* amorphous In-Ga oxide (In:Ga = 1:1), O atom (bonded to 3 In and 1 Ga; 3.77 Å from the defect) at interstitial H (charge -1; as H on metal; nearest metals Ga at 1.7 Å, In at 1.9 Å, Ga at 2.9 Å, Ga at 3.0 Å and In at 3.5 Å): HSE06 on r2SCAN geometries (remark: such values missed their lab check; a learned potential made the glass; usually not the lowest form at this charge) ¹⁷O quadrupole coupling constant (C_Q) 2.48 MHz